First-principles data

PBEsol predicts that the (100) surface of Pd2CuIn (I4/mmm) (10.1 Å film) has a surface energy of 1.55 J/m2.